Calculated properties

YAl3Ga2N6 (P3m1) was studied in r²SCAN, where its enthalpy of formation equals -1.0 eV/atom.

Within SCAN, Ti2PtZn (P4/mmm) (remark: doubtful: it includes the strain energy of another functional's geometry) is found to have an enthalpy of formation of -0.7 eV/atom.

Within PBE+U, β-FeB4O7 is found to have an enthalpy of formation of -2.6 eV/atom.

Within GGA-PBE, Pb2HgSeTe2 (P-3m1) is found to have an enthalpy of formation of -0.3 eV/atom.